DFT results

[r2SCAN] Zn₄SiGe₃O₁₂ in Cm: Si–neighbour distance averaged over the 4 closest atoms = 1.632 Å, Ge–neighbour distance averaged over the 4 closest atoms = 1.747 Å
[r2SCAN] MgZnSiO₄ in Cm: Si–neighbour distance averaged over the 4 closest atoms = 1.653 Å
[r2SCAN] BeZnSi2As4 in C2: Si–neighbour distance averaged over the 4 closest atoms = 2.365 Å
[r2SCAN] ordered Si₀.₂₅Ge₀.₇₅O₂ in Cc: Si–neighbour distance averaged over the 4 closest atoms = 1.622 Å, Ge–neighbour distance averaged over the 4 closest atoms = 1.739 Å
[r2SCAN] Cu₄Hg₂SiGeS₄Se₄ in P1: Si–neighbour distance averaged over the 4 closest atoms = 2.232 Å
[HSE06] monoclinic Sr₂SiO₄: Si–neighbour distance averaged over the 4 closest atoms = 1.634 Å
[HSE06] Ba₂SnSiS₆ in C2: Si–neighbour distance averaged over the 4 closest atoms = 2.135 Å, Sn–neighbour distance averaged over the 4 closest atoms = 2.379 Å
[PBEsol] Sn2SiGeO8 in C2: Si–neighbour distance averaged over the 4 closest atoms = 1.639 Å, Ge–neighbour distance averaged over the 4 closest atoms = 1.762 Å
[HSE06] Mg4Ge2SnSiN8 in C2: Si–neighbour distance averaged over the 4 closest atoms = 1.775 Å, Sn–neighbour distance averaged over the 4 closest atoms = 2.027 Å
[r2SCAN] Ag₆SiGeTe₈ in Pm: Si–neighbour distance averaged over the 4 closest atoms = 2.539 Å, Ge–neighbour distance averaged over the 4 closest atoms = 2.615 Å